According to ωB97M-V//ωB97X-D3(BJ), the gas-phase reaction Cu[MeC(NMe)2] + NH2 → Cu(CH3NC(CH2)NCH3) + NH3 (Me-amd: N,N'-dimethylacetamidinate) (remark: this method missed its lab check on activation energies) has an enthalpy barrier at 298 K with respect to the free reactants on the doublet potential energy surface of -11.2 kJ/mol.

At the ωB97M-V//ωB97X-D3(BJ) level, the protonolysis reaction IrCl3(g) + H2O2(g) → Ir(OOH)Cl2(g) + HCl(g) (remark: this method missed its lab check on activation energies; the saddle lies below the separated products; strong spin-orbit coupling is left out) shows a ΔH‡ (298 K, triplet path, vs. separated reactants) of -28.6 kJ/mol.

According to PBE0-D3(BJ)//ωB97X-D3(BJ), the gas-phase silylation ScCp2Cl + SiH4 → Sc(SiH3)CpCl + CpH (remark: not checked against measurements; the saddle lies below the separated products) has an activation enthalpy ΔH‡ at 298 K for the singlet pathway from isolated reactants of 117.3 kJ/mol.

According to ωB97M-V//ωB97X-D3(BJ), the gas-phase ligand exchange AlH(CH3)2 + SiCl(CH3)3 → AlH(CH3)Cl + Si(CH3)4 (remark: not checked against measurements) has an activation enthalpy ΔH‡ at 298 K for the singlet pathway from isolated reactants of 81.6 kJ/mol.

At the r²SCAN-D4//ωB97X-D3(BJ) level, the gas-phase ligand exchange MoH2(EtCp)2 + SiH3N(CH3)2 → MoH(N(CH3)2)(EtCp)2 + SiH4 (remark: not checked against measurements; part of the path wasn't followed, so the barrier may be higher) shows an activation enthalpy ΔH‡ at 298 K for the singlet pathway from isolated reactants of 197.7 kJ/mol.

According to ωB97M-V//ωB97X-D3(BJ), the gas-phase protolysis SiHClF2 + HF → SiHF3 + HCl (remark: this method missed its lab check on activation energies) has an activation enthalpy ΔH‡ at 298 K for the singlet pathway from isolated reactants of 94.3 kJ/mol.

At the PBE0-D3(BJ)//ωB97X-D3(BJ) level, the homogeneous gas-phase addition reaction Ir(acac)(1,5-COD) + CH3OH → IrH(CH3O)(acac)(1,5-COD) (acac: acetylacetonate, cod: 1,5-cyclooctadiene) (remark: the same calculation in ωB97M-V missed its lab check on activation energies) shows an activation enthalpy ΔH‡ at 298 K for the singlet pathway from isolated reactants of 128.2 kJ/mol.

According to PBE0-D3(BJ)//ωB97X-D3(BJ), the protolytic cleavage of a ligand from InF3 by CH3C(O)OH yielding In(CH3C(O)O)F2 and HF in the gas phase (remark: the same calculation in ωB97M-V missed its lab check on activation energies; the saddle lies below the separated products) has an activation enthalpy ΔH‡ at 298 K for the singlet pathway from isolated reactants of -94.9 kJ/mol.

According to r²SCAN-D4//ωB97X-D3(BJ), the abstraction reaction Si(OCH3)4 + CH3 → Si(OCH2)(OCH3)3 + CH4 in the gas phase (remark: the same calculation in ωB97M-V missed its lab check on activation energies) has an enthalpy barrier at 298 K with respect to the free reactants on the doublet potential energy surface of 27.7 kJ/mol.

According to PW6B95-D3(BJ)//ωB97X-D3(BJ), the protonolysis reaction Sn(CH3)4(g) + HI(g) → Sn(CH3)3I(g) + CH4(g) (remark: the same calculation in ωB97M-V missed its lab check on activation energies) has an activation enthalpy ΔH‡ at 298 K for the singlet pathway from isolated reactants of 72.6 kJ/mol.

According to PBE0-D3(BJ)//ωB97X-D3(BJ), the gas-phase protolysis WBr3F2 + HF → WBr2F3 + HBr (remark: the same calculation in ωB97M-V missed its lab check on activation energies; the saddle lies below the separated products; strong spin-orbit coupling is left out) has an enthalpy barrier at 298 K with respect to the free reactants on the doublet potential energy surface of -16.2 kJ/mol.

According to PBE0-D3(BJ)//ωB97X-D3(BJ), the gas-phase protolysis TaH2Cp2(OH) + H2O → TaHCp2(OH)2 + H2 (remark: the same calculation in ωB97M-V missed its lab check on activation energies; part of the path wasn't followed, so the barrier may be higher) has an activation enthalpy ΔH‡ at 298 K for the singlet pathway from isolated reactants of 87.2 kJ/mol.

According to r²SCAN-D4//ωB97X-D3(BJ), the gas-phase reaction MoH2Cp2 + C6H5OH → MoH2(OC6H5)Cp + CpH (second reactant: a molecular model of a phenolic hydroxyl; surface modeled: an oxidised carbon mask, or a resist) (remark: not checked against measurements; the saddle lies below the separated products; part of the path wasn't followed, so the barrier may be higher) has an activation enthalpy ΔH‡ at 298 K for the singlet pathway from isolated reactants of 129.9 kJ/mol.

According to CCSD(T)//ωB97X-D3(BJ), the gas-phase ligand exchange TaH3(CH3O)2 + AlH3 → TaH4(CH3O) + AlH2(CH3O) (remark: not checked against measurements; the saddle lies below the separated products; its basis overbinds saddles with such heavy atoms, so the barrier is probably too low) has an activation enthalpy ΔH‡ at 298 K for the singlet pathway from isolated reactants of -80.7 kJ/mol.

At the PBE0-D3(BJ)//ωB97X-D3(BJ) level, the reaction AlH(CH3)2 + CH3CH(CH3)OH → AlH(CH3CH(CH3)O)(CH3) + CH4 in the gas phase (remark: the same calculation in ωB97M-V missed its lab check on activation energies) shows an activation enthalpy ΔH‡ at 298 K for the singlet pathway from isolated reactants of -33.0 kJ/mol.

At the ωB97M-V//ωB97X-D3(BJ) level, the gas-phase protolysis Rh(EtCp)(cod) + HCl → Rh(cod)Cl + EtCpH (EtCpH: 1-ethylcyclopentadiene, cod: 1,5-cyclooctadiene) (remark: this method missed its lab check on activation energies; the saddle lies below the separated products) shows an activation enthalpy ΔH‡ at 298 K for the singlet pathway from isolated reactants of 70.8 kJ/mol.

At the r²SCAN-D4//ωB97X-D3(BJ) level, the gas-phase abstraction Rh(EtCp)(chd) + H → Rh(cyclo[CH2CHCHCHCHCH])(EtCp) + H2 (chd: 1,3-cyclohexadiene) (remark: the same calculation in ωB97M-V missed its lab check on activation energies) shows an enthalpy barrier at 298 K with respect to the free reactants on the doublet potential energy surface of -22.6 kJ/mol.

At the PBE0-D3(BJ)//ωB97X-D3(BJ) level, the gas-phase ligand exchange VOCl3 + SiH2I2 → VOCl2I + SiH2ClI (remark: not checked against measurements) shows an activation enthalpy ΔH‡ at 298 K for the singlet pathway from isolated reactants of 84.0 kJ/mol.

At the r²SCAN-D4//ωB97X-D3(BJ) level, the protolytic cleavage of a ligand from IrCl3 by (CH3)2NNH2 yielding Ir(CH3N(CH3)NH)Cl2 and HCl in the gas phase (remark: the same calculation in ωB97M-V missed its lab check on activation energies; the saddle lies below the separated products; strong spin-orbit coupling is left out) shows a ΔH‡ (298 K, triplet path, vs. separated reactants) of -75.8 kJ/mol.

At the ωB97M-V//ωB97X-D3(BJ) level, gas-phase ligand exchange between NiCl2 and GeH4 to form NiHCl and GeH3Cl (remark: not checked against measurements; the saddle lies below the separated products) shows a ΔH‡ (298 K, triplet path, vs. separated reactants) of 65.3 kJ/mol.

At the PBE0-D3(BJ)//ωB97X-D3(BJ) level, the gas-phase protolysis Sc(Me-amd)Cp2 + HCl → Sc(Me-amd)CpCl + CpH (Me-amd: N,N'-dimethylacetamidinate) (remark: the same calculation in ωB97M-V missed its lab check on activation energies; a lower saddle may exist) shows an activation enthalpy ΔH‡ at 298 K for the singlet pathway from isolated reactants of 21.9 kJ/mol.

According to CCSD(T)//ωB97X-D3(BJ), the protonolysis reaction SiHCl3(g) + CH3SH(g) → SiHCl2SCH3(g) + HCl(g) (remark: the same calculation in ωB97M-V missed its lab check on activation energies) has an activation enthalpy ΔH‡ at 298 K for the singlet pathway from isolated reactants of 121.3 kJ/mol.

According to r²SCAN-D4//ωB97X-D3(BJ), the gas-phase protolysis Ru(CH3)Cp(CO)2 + HI → Ru(CH3)I(CO)2 + CpH (remark: the same calculation in ωB97M-V missed its lab check on activation energies) has an activation enthalpy ΔH‡ at 298 K for the singlet pathway from isolated reactants of 97.3 kJ/mol.

According to ωB97M-V//ωB97X-D3(BJ), the gas-phase silylation InF3 + Si2Cl6 → In(SiCl3)F2 + SiCl3F (remark: not checked against measurements) has an activation enthalpy ΔH‡ at 298 K for the singlet pathway from isolated reactants of 3.2 kJ/mol.